Computed values

Pm-3m HoHg(110) on Ama2 Sr2GeSe4(100), fit 2; r2SCAN+rVV10; shortest distance across: 2.69 Å; interface dipole: 0.554 eV
Ba4Te2I3 in P-3m1; r2SCAN; density: 4.66 g/cm³; energy above competing phases: 36 meV/atom; cohesive energy: 3.80 eV/atom; states at Fermi level: 0.22 per eV per atom
Ta(110)/Mg(10-10), lattice match 3; r2SCAN+rVV10; work of separation: 2.66 J/m²; shortest distance across: 2.86 Å; contact potential: 1.30 eV
BiTeCl on WSTe; r2SCAN+rVV10 (remark: unreliable, as it has next to no gap); binding energy: 13.8 meV/Å²; spacing: 3.55 Å; interface dipole: 0.748 eV
Ti2InN(0001)/WS2(0001); r2SCAN+rVV10 with HSE06 band edges (remark: this method failed a lab check: a barrier's change between two metals on one substrate); electron barrier: 0.501 eV; hole barrier: 1.00 eV
Mg0.125Zn0.875O/Cd0.25Zn0.75O on In0.25Ga0.75N(0001); HSE06+SOC (remark: this method failed a lab check: barrier for holes); hole barrier from the first layer into the second: -0.170 eV
amorphous SiO2/HfO2 with an oxide layer of 50% Mg and 50% Ti; r2SCAN (remark: a learned potential made the glass); threshold shift: -0.203 V; added thickness: 1.97 Å; energy per cation from its crystalline oxide: 0.163 eV
CaLa5S8 in I-4; r2SCAN; density: 4.94 g/cm³; energy above competing phases: 21 meV/atom; cohesive energy: 5.72 eV/atom; states at Fermi level: 0.53 per eV per atom